Simulation summary

When the reaction Mo(cht)(CO)3 → C10H7MoO3* + H* (by C-H scission, on the surface's metal atoms; Mo(cht)(CO)3 = tricarbonyl(cycloheptatriene)molybdenum) at a full inhibitor layer of 3-hexyne (bound by hexyne → C6H9* + ½ H2; 2.8 per nm²), less one molecule per cell, on bare TiN(100) (1.78 nm² cell) is calculated with r²SCAN+rVV10 (remark: not checked against measurements; from a constrained structure, not a true saddle; its electronic state is in doubt; other bonds change too), the activation barrier from the adsorbed state is 1.57 eV.
We ran HSE06-D3(BJ)//r²SCAN+rVV10 on the reaction O-H* + Hf(MeCp)2Me(OMe) → O-Hf(MeCp)2Me* + MeOH (Hf(MeCp)2Me(OMe) = methoxo(methyl)bis(methylcyclopentadienyl)hafnium) on OH-terminated α-cristobalite SiO₂(101) (single silanols, 4.9 OH/nm²) (1.63 nm² of surface per supercell) (remark: r2SCAN+rVV10 missed its lab check on barriers) and found that its activation barrier from the adsorbed state is 0.39 eV and its ETS relative to the separated reactants is -0.83 eV.
We ran rev-vdW-DF2//r²SCAN+rVV10 on the reaction Ru(C6H6)(chd) → Ru(C6H6)* + chd (Ru(C6H6)(chd) = (benzene)(1,3-cyclohexadiene)ruthenium) on hydroxylated monoclinic ZrO2(-111), with 4.5 bridging OH per nm² (1.33 nm² cell) (remark: r2SCAN+rVV10 missed its lab check on barriers; a lower path may exist) and found that its activation barrier from the adsorbed state is 2.18 eV and its ETS relative to the separated reactants is 1.40 eV.
When the reaction C2H5S* → C2H4 + SH* at a full inhibitor layer of diethyl disulfide (bound by Et2S2 → 2 C2H5S*; 2.5 per nm²) on clean Ru(0001) (1.57 nm² of surface per supercell) is calculated with optB88-vdW//r²SCAN+rVV10 (remark: r2SCAN+rVV10 missed its lab check on layers' densities and losses; a higher saddle may lie on the way; the saddle may be that of another motion), the activation barrier is 1.49 eV.
We ran ωB97M-V//r²SCAN+rVV10 on the reaction CoCp(CO)2 → Co(CO)2* + C5H5* (CoCp(CO)2 = dicarbonyl(cyclopentadienyl)cobalt) on amorphous HfO2 with 6.7 OH per nm² (1.19 nm² cell) (remark: r2SCAN+rVV10 missed its lab check on barriers; a lower path may exist; one patch of a glass that a learned potential made; the saddle may be that of another motion) and found that its activation barrier from the adsorbed state is 2.25 eV and its ETS relative to the separated reactants is 1.24 eV.
We ran optB88-vdW//r²SCAN+rVV10 on the reaction Ru(C5H5)* + H2 → RuH(C5H5)* + H* (with that H on an atom that held the fragment) on β-Si3N4(0001) with 6.0 OH and 6.0 NH per nm², carrying the product of O-H* + RuCp2 → O-Ru(C5H5)* + CpH (1.50 nm² of surface per supercell) (remark: not checked against measurements; a higher saddle may lie on the way; an unconfirmed saddle; the slab has a lower form) and found that its activation barrier from the adsorbed state is 1.06 eV and its ETS relative to the separated reactants is 0.61 eV.
When the reaction O-H* + Hf(NO3)4 → O-Hf(NO3)3* + HNO3 on OH-terminated wz-CoO(0001), 5.7 bridge-bonded OH per nm², a model for cobalt's native oxide (1.40 nm² of surface per supercell) is calculated with r²SCAN+rVV10 (remark: this method missed its lab check on barriers; a lower path may exist; includes a rearrangement of the surface; the adsorbed molecule has a nearly broken bond), the activation barrier from the adsorbed state is 1.25 eV.
We ran rev-vdW-DF2//r²SCAN+rVV10 on the reaction C4H10O3P* + H2O → BuPO3H2 + OH* at a full inhibitor layer of butylphosphonic acid (bound by BuPO3H2 + OH* → PC4H10O3* + H2O; 5.4 per nm²) on a-Al₂O₃ (7.2 OH/nm²) (1.11 nm² of surface per supercell) (remark: r2SCAN+rVV10 missed its lab check on layers' densities and losses; one patch of a glass that a learned potential made; the reference surface relaxed to a lower form; the slab has a lower form) and found that its activation barrier from the adsorbed state is 0.84 eV and its ETS relative to the separated reactants is 0.54 eV.
We ran ωB97M-V//r²SCAN+rVV10 on the reaction Si-H* + Si3H8 → Si-SiH3* + SiH3(SiH3) on H/Si(110) (1 H on each first-layer Si) (1.25 nm² of surface per supercell) (remark: r2SCAN+rVV10 missed its lab check on barriers) and found that its activation barrier from the adsorbed state is 2.79 eV and its ETS relative to the separated reactants is 2.35 eV.
When the reaction Ru(C6H6)(chd) → Ru(chd)* + C6H6* (Ru(C6H6)(chd) = (benzene)(1,3-cyclohexadiene)ruthenium) on bare Cu(111) (0.88 nm² cell) is calculated with rev-vdW-DF2//r²SCAN+rVV10 (remark: r2SCAN+rVV10 missed its lab check on barriers; from a constrained structure, not a true saddle), the activation barrier from the adsorbed state is 1.81 eV and the ETS relative to the separated reactants is 1.14 eV.
We ran rev-vdW-DF2//r²SCAN+rVV10 on the reaction BuSH → SH* + C4H9* (BuSH = butanethiol) on bare cubic TaN(100), distorted (1.54 nm² of surface per supercell) (remark: r2SCAN+rVV10 missed its lab check on barriers; a structure isn't fully relaxed; its electronic state is in doubt; the ideal slab's distortion is peculiar to this cell) and found that its activation barrier from the adsorbed state is 0.83 eV and its ETS relative to the separated reactants is -0.39 eV.
When the reaction MoO2(acac)* + H2 → MoHO(OH)(acac)* on amorphous TiO₂ at 4.1 OH·nm⁻² bearing the O-MoO₂(acac)* species left when MoO₂(acac)2 reacts with O-H* and gives off Hacac (1.46 nm² of surface per supercell) is calculated with r²SCAN+rVV10 (remark: not checked against measurements; one patch of a glass that a learned potential made; the precursor's own reaction is doubtful), the activation barrier from the adsorbed state is 1.97 eV, the ETS relative to the separated reactants is 1.84 eV and the reaction energy before product desorption, relative to the separated reactants, with the surface annealed is 0.80 eV.
We ran ωB97M-V//r²SCAN+rVV10 on the reaction C2H5O* + H2 → EtOH + H* at a full inhibitor layer of ethanol (bound by EtOH + OH* → C2H5O* + H2O; 4.7 per nm²) on a-Ta₂O₅ (4.7 OH/nm²) (1.27 nm² of surface per supercell) (remark: r2SCAN+rVV10 missed its lab check on layers' densities and losses; a higher saddle may lie on the way; an unconfirmed saddle; one patch of a glass that a learned potential made; the slab has a lower form) and found that its activation barrier from the adsorbed state is 1.42 eV and its ETS relative to the separated reactants is 1.31 eV.
We ran optB88-vdW//r²SCAN+rVV10 on the reaction C4H9S* → C4H8 + SH* at a full inhibitor layer of butanethiol (bound by BuSH → C4H9S* + ½ H2; 6.1 per nm²) on clean W(110) (1.48 nm² of surface per supercell) (remark: r2SCAN+rVV10 missed its lab check on layers' densities and losses) and found that its activation barrier is 1.77 eV, its max ΔE‡ from a minimum on the path is 2.01 eV, its ΔE_rxn to the adsorbed products is 1.54 eV, its ΔE_rxn (separated products) is 2.11 eV and its gaseous product desorption energy is 0.57 eV.
When the reaction C5H13O2Si* + H* → C3H8 + C2H6O2Si* at a full inhibitor layer of trimethoxy(propyl)silane (bound by Si(nPr)(OMe)3 + H* → SiC5H13O2* + CH4O; 2.0 per nm²) on amorphous WO₃ surface bearing 4.1 OH groups per square nanometer, a model of the native oxide on W metal (1.46 nm² of surface per supercell) is calculated with optB88-vdW//r²SCAN+rVV10 (remark: r2SCAN+rVV10 missed its lab check on layers' densities and losses; a higher saddle may lie on the way; a lower path may exist; one patch of a glass that a learned potential made), the activation barrier is 2.10 eV.
We ran rev-vdW-DF2//r²SCAN+rVV10 on the reaction C4H7O* → C3H7* + CO* at a full inhibitor layer of butanal (bound by butanal → C4H7O* + ½ H2; 6.1 per nm²) on clean Co(0001) (1.47 nm² of surface per supercell) (remark: r2SCAN+rVV10 missed its lab check on layers' densities and losses) and found that its activation barrier is 1.12 eV.